DFT results

[rVV10] Au5HCl4 (space group I4/mmm, #139): mean atomic volume = 24.3 Å^3/atom
[PBEsol] Cu2Na (space group P6/mmm, #191): mean atomic volume = 14.8 Å^3/atom